{"formula": "Ta at the Σ13 (510)[001] symmetric tilt grain boundary in bcc Mo", "case": "substituting on the most compressed Mo site, one solute atom per 0.76 nm²", "xc": "r2SCAN meta-GGA", "remark": "this method missed its lab check", "solute segregation energy, referenced to a substitutional site in bulk Mo (negative values favour segregation) [eV]": 0.30}